First-principles data

hybrid DFT (HSE06) run on AlN, Hf_Al–Ti_Al center, charge +1, spin 1/2, about Cs symmetry, nucleus: Al with 4 N at 1.86 to 1.89 Å, 3.24 Å from the atom with the most spin, mean of 2 alike (remark: the isotropic part lacks core polarization) finished: principal ²⁷Al hyperfine value (smallest in size) = 3.19 MHz, principal ²⁷Al hyperfine value (middle in size) = 4.01 MHz, principal ²⁷Al hyperfine value (largest in size) = 5.78 MHz
r2SCAN+rVV10//rev-vdW-DF2 run on the reaction Me-amd* → CH3NC(CH3)NCH2* + H* on Ru(10-15) precovered with 3.0 O per nm², 1.35 nm² cell, Me-amd: N,N'-dimethylacetamidinate (remark: not checked against measurements) finished: reaction energy (each species adsorbed separately) = -0.13 eV
r2SCAN+rVV10 run on cluster of 2 iridium atoms on a clean NiSi(010) surface, orientation given in Pnma with b the shortest axis, lowest form found, including any reaction with the surface (remark: may include a change of the surface itself; it reacts with the surface, and a lower structure may well be missing; the thin slab distorts; the surface is metastable, as it has a lower form) finished: net Bader charge on the cluster = -3.34 e
DFT (r2SCAN) run on β-Si3N4 in P63/m, Al on Si's site next to C on Si's site, net spin 1 μB at charge -2 and 0 μB at charge -3 (remark: the pair isn't bound at some charges; such values missed their lab check) finished: relaxation energy (charge -2, from the geometry of charge -3) = 1.88 eV, Huang Rhys factor (charge -2, from the geometry of charge -3) = 36, effective phonon energy (charge -2, along the -2/-3 configuration coordinate) = 48 meV, relaxation energy (charge -3, from the geometry of charge -2) = 1.76 eV, Huang Rhys factor (charge -3, from the geometry of charge -2) = 21, effective phonon energy (charge -3, along the -2/-3 configuration coordinate) = 81 meV
harmonic transition-state theory on RPBE//rev-vdW-DF2 run on reaction MoCp2Cl2* + Zn* → MoCp2Cl* + ZnCl* on Mo(110) (remark: the barrier may be far too high, as the path may not begin at the reactant's lowest pose; DFT didn't follow the whole path) finished: log10 of the forward rate constant in s⁻¹ (200 °C, per site at unit coverages) = -0.8, log10 of the forward rate constant in s⁻¹ (300 °C, per site at unit coverages) = 1.6, log10 of the forward rate constant in s⁻¹ (400 °C, per site at unit coverages) = 3.4
HSE06 on r2SCAN geometries run on amorphous oxide with a metal composition of In:Ga:Zn = 1:1:2, defect-free (remark: such values missed their lab check; a learned potential made the glass) finished: mean size of the quadrupole coupling C_Q of ¹⁷O (mean over 8 quenched samples) = 3.66 MHz, mean size of the quadrupole coupling C_Q of ¹⁷O (lowest of 8 quenched samples) = 3.43 MHz, mean size of the quadrupole coupling C_Q of ¹⁷O (highest of 8 quenched samples) = 3.82 MHz, scatter (1σ) of the mean size of the quadrupole coupling C_Q of ¹⁷O (over 8 quenched samples) = 0.11 MHz, mean size of the quadrupole coupling C_Q of ⁶⁷Zn (mean over 8 quenched samples) = 23.0 MHz, mean size of the quadrupole coupling C_Q of ⁶⁷Zn (lowest of 8 quenched samples) = 20.7 MHz
r2SCAN + one-dimensional multiphonon theory with HSE06 coupling run on alpha-quartz SiO2 in P3221, P_Si–P_Si center, net spin 1 μB at charge +1 and 0 μB at charge 0 (remark: one charge is never the lowest (negative U); one vibration describes it poorly; from an extrapolated curve; other routes probably dominate; such values missed their lab check badly, and real capture can be far faster) finished: direct multiphonon capture cross-section at 300 K (electron capture at charge +1) = 7e-16 cm²
r2SCAN molecular dynamics run on WS2, primary knock-on tungsten atom, 2H polytype, bonded to 6 S, 150-atom cell at 0 K, at r2SCAN+rVV10's lattice, kicked along [1 -0.71 -0.29 -0.73], 24° from pointing at a bonded neighbour, on a line that passes 1.0 Å from the S atom 2.2 Å ahead, one trajectory after a recoil of 18.8 eV finished: distance of the struck atom from its site (at 10.43 fs) = 0.45 Å, distance of the struck atom from its site (at 13.19 fs) = 0.56 Å, distance of the struck atom from its site (at 19.23 fs) = 0.78 Å, distance of the struck atom from its site (at 29.25 fs) = 1.07 Å, distance of the struck atom from its site (at 41.56 fs) = 1.38 Å, distance of the struck atom from its site (at 62.91 fs) = 1.88 Å
DFT (r2SCAN) run on 4H-SiC in P63mc, Si_C–F_i center, 4H polytype, charge +3, on the C site with 4 Si at 1.89 Å, atom: F with 2 Si at 1.72 to 1.74 Å, part of the defect finished: Bader charge of F (ground state) = -0.97 e
RPBE//rev-vdW-DF2 run on the reaction Ir(hfac)(CO)2(g) + 10 H2O(g) → Ir(s) + 7 CO2(g) + 15/2 H2(g) + 6 HF(g), hfac: hexafluoroacetylacetonate (remark: this method missed its lab check, putting depositions too far uphill) finished: electronic reaction energy = -1.45 eV, reaction free energy with each gas at 1 bar (200 °C) = -8.59 eV, reaction free energy with each gas at 1 bar (300 °C) = -9.74 eV, reaction free energy with each gas at 1 bar (400 °C) = -10.92 eV
DFT (PBEsol) run on isolated Re adatom on Rh(110) (remark: the adatom is metastable, as it's lower once it enters or rearranges the surface) finished: energy change on exchange with a surface atom = -0.980 eV
r2SCAN molecular dynamics run on fluorinated bixbyite In2O3(111), with 10.1 F per nm², recoil ejection of F from the surface, kick along the outward normal to the F atom, which has 1 F-In bond to the surface and is outermost, 1.78 nm² cell at 0 K, one trajectory after a recoil of 4.362 eV finished: rise of the F (at 8.41 fs) = 0.53 Å, rise of the F (at 18.72 fs) = 1.06 Å, rise of the F (at 31.9 fs) = 1.58 Å, rise of the F (at 45.11 fs) = 2.01 Å, rise of the F (at 62.72 fs) = 2.52 Å
r2SCAN+rVV10 run on dimerized Si(100) slab (2×1 reconstruction, one terminal H per dimer atom), gain peak (mostly the antisymmetric deformation of CH3 bonded to C) in the infrared difference spectrum (after less before, reacting groups only, field normal to the surface, 20 cm-1 line width) of the step Si-H* + Mo(NtBu)2(NMe2)2 → Si-Mo(NtBu)2(NMe2)* + HNMe2, 1.2 nm² cell (remark: the product may have lower forms) finished: harmonic wavenumber = 1480 cm-1
RPBE//rev-vdW-DF2 run on reaction CCCC* → 2 C2* on Sc/Si-terminated ScSi(010) (axes c < a < b) finished: activation barrier from the adsorbed reactant = 1.05 eV
PBEsol on r2SCAN geometries run on Ga atom occupying an Ni site in amorphous Ni55W45, mean over sites (remark: not checked against measurements; a learned potential made the glass; only 2 sites gave a value; sites were chosen for an easy hop of the host's atom) finished: binding energy to a neighbouring Ni vacancy (positive if they attract) = -0.01 eV
DD-r2SCAN run on alpha-Al2O3, F_O–V_O center, net spin 1 μB at charge 0 and 0 μB at charge -1 (remark: such barriers missed their lab check, and real ones can be far lower) finished: classical capture barrier from the configuration-coordinate curves (electron capture at charge 0) = 0.03 eV, Marcus capture barrier (electron capture at charge 0) = 0.03 eV